Computed values

YSc2AlN4 (C2/m), (010) surface, 8.0 Å film by DFT (PBEsol) => E_vac − E_VBM 3.43 eV
monoclinic Mn2AlAs (100) surface (P21), 14.1 Å slab by r2SCAN meta-GGA (remark: doubtful: it includes the strain energy of another functional's geometry) => γ_surf 1.09 J/m²
monoclinic Ga3Al2Sb5 (Cm), Zn incorporated on the Al sublattice (site 2 of 2), 1 in every 6 substituted by DFT (PBE) (remark: doubtful) => substitution energy E_sub 0.37 eV
Hf2ZrS6 (C2/m) by PBE+D3(BJ) => reciprocal of the direction-averaged inverse hole effective mass 0.638 mₑ